Compound  Symmetry  Functional  Barrier height for layer gliding [meV Å⁻²]  Sliding energy barrier (higher value if there are two interlayer gaps) [meV Å⁻²]
MnZr₃S₈  R-3m, #166  r2SCAN+rVV10  1.97  1.97
KAg  R-3m, #166  r2SCAN+rVV10  0.27  0.27
Co₂PdNb₄Te₁₂  C2/m, #12  r2SCAN+rVV10  3.50  3.50
MnGeBr₄  C2/m, #12  r2SCAN+rVV10  1.01  1.01